Simulation summary

Calculations on CH3NHC* on Si-terminated CoSi2(111) with optB88-vdW//rev-vdW-DF2 (remark: the same calculation in rev-vdW-DF2 missed its lab check) yield a formation energy relative to CH4(g), NH3(g) and H2(g) of 2.29 eV.
With r2SCAN+rVV10, we obtain for the reaction GeH4(g) → GeH3* + H* (dissociative adsorption) at the two atoms of one dimer (bare Si and bare Si) on clean Si(001)-(2×1) surface with a nearby Ge atom in the nearest equivalent top site without a bond to the reaction site (surface supercell of 2.36 nm²) a zero-point correction to E_a from the adsorbed state of -0.03 eV, a zero-point vibrational contribution to the energy of the activated complex, relative to the separated reactants of 0.00 eV, a change in zero-point energy on adsorption, before reaction of 0.03 eV and a ZPE correction to the reaction energy, separated reactants → product of 0.06 eV.
Calculations on the reaction O-H* + AlCl3 → O-AlCl2* + HCl at a full inhibitor layer of (dimethylamino)trimethylsilane (bound by SiMe3(NMe2) + H* → SiC3H9* + C2H7N; 2.8 per nm²), less one molecule per cell, on OH-terminated amorphous SiO2 (4.1 OH nm⁻²) (supercell area of 1.45 nm²) with ωB97M-V//r2SCAN+rVV10 (remark: not checked against measurements; one patch of a glass that a learned potential made; the slab has a lower form) yield an apparent activation energy relative to the separated reactants of -0.80 eV, an activation barrier relative to the adsorbed state of 0.70 eV, a shift of the transition-state energy by the inhibitor, inhibited less uninhibited surface, each at its best site of 0.24 eV, a reaction energy from the separated reactants to the adsorbed products of -1.36 eV and a ΔE_rxn (separated reactants → separated products) of -1.02 eV.
Calculations on (-111) surface of hydroxylated monoclinic ZrO2, 4.5 bridging OH groups per nm², following adsorption of 1.5 HF per nm² (cell area 1.33 nm²) with HSE06//r2SCAN+rVV10 (remark: a rebuilt layer, which a real surface needn't reach) yield a highest occupied state of the slab relative to the vacuum level of -7.31 eV and a lowest unoccupied state of the slab, referenced to the vacuum level of -1.82 eV.
Calculations on the Σ5 (310)[001] symmetric tilt CSL boundary in L1₂ Al3Sc with Al substituted by P (A = 1.06 nm² per solute) with r2SCAN (remark: not checked against measurements) yield a Rice-Wang change in work of separation per solute atom, solute at its most stable site on either fracture surface (negative if embrittling) of -0.74 eV, a change in work of separation per unit area (solute at its most stable site on either fracture surface) of -0.11 J/m^2 and a free surface segregation energy E_seg (bulk Al3Sc substitutional reference, solute in its lowest-energy site on either fracture surface, exothermic negative) of -1.82 eV.
With r2SCAN+rVV10, we obtain for an inhibitor layer of aniline (bound by aniline → C6H6N* + ½ H2) on Ru(0001)-(2×2)-O (0.25 ML, hcp sites) (supercell area of 1.76 nm²) (remark: this method missed its lab check on layers' densities and losses) a coverage-dependent reaction energy per added molecule (3.4 to 4 molecules per nm²) of -1.15 eV and a coverage-dependent reaction energy per added molecule (4 to 4.5 molecules per nm²) of 1.12 eV.
With LDA, we obtain for wurtzite AlN with Mg on 25% of the cation sites and Ta on 12.5% of the cation sites ((0001) film at -2% biaxial strain, one quasi-random Al30Mg12Ta6N48 cell, single domain) (remark: not checked against measurements) a 33 component of the piezoelectric stress tensor e of 1.70 C m⁻², a 31 component of the piezoelectric stress tensor e of -0.70 C m⁻², a 15 component of the piezoelectric stress tensor e of -0.48 C m⁻² and an effective piezoelectric stress coefficient e31,f of a clamped film of -1.43 C m⁻².
With HSE06 on r2SCAN geometries, we obtain for an O atom (bonded to 2 In and 1 Ga at 1.87 to 2.20 Å) in amorphous phase of In-Ga-Zn-O with 2:3:1 cation stoichiometry (pristine, quenched model 1) (remark: such values missed their lab check; a learned potential made the glass) a ¹⁷O quadrupolar coupling constant C_Q of 5.54 MHz.
With LC-ωPBE-D3(BJ)/SMD//B3LYP-D4, we obtain for the aqueous reaction Si(NH2)2(OH)-NHSiH3 + F⁻ (Si–N cleavage, SiN_x cluster model) (associative attack at 1 molar etchant, with 3 more water molecules included explicitly) (remark: this method missed its lab check; the change with temperature is unreliable; ωB97M-V's Si-N barriers are far below those from measured etch rates) a base-10 logarithm of the per-bond Eyring rate in s⁻¹ at 80 °C and an etchant concentration of 1 mol L⁻¹ of -0.2.
With PBE0-D3(BJ)//ωB97X-D3(BJ), we obtain for the appearance of Cl⁺ from gaseous GeCl3(O2CH) under electron impact (co-products: GeCl2(O2CH) + 2 e⁻) (remark: not checked against measurements) a 0 K thermochemical limit for the reaction of 16.68 eV.
With r2SCAN, we obtain for an O atom (bonded to 1 In, 1 Ga and 1 Zn; 2.74 Å from the defect) at interstitial H (charge -1; as H on metal; nearest metals Zn at 1.6 Å, Zn at 1.7 Å, Zn at 3.0 Å, Ga at 3.1 Å and Zn at 3.2 Å) in amorphous InGaZnO4 (remark: such values missed their lab check; a learned potential made the glass; usually not the lowest form at this charge) a ¹⁷O quadrupolar coupling constant C_Q of 4.44 MHz and an EFG tensor asymmetry of 0.64.
With RPBE//r2SCAN+rVV10, we obtain for the reaction BH2* + H* → BH* + H2(g) (elimination from an adsorbed fragment; the group's H leaves with the other site's H) at two neighbouring rebonded atoms at a step's foot (Si-BH2 and Si-H) on otherwise H-passivated Si(001)-2×1 surface with rebonded SB steps (surface supercell of 4.73 nm²) (remark: not checked against measurements; a state with two lone dangling bonds may have a lower, spin-polarized form; other bonds change too; the initial surface has a lower form; the path's product lies well above the lowest; the surface rearranged as it relaxed) a reaction energy including product desorption of 1.59 eV.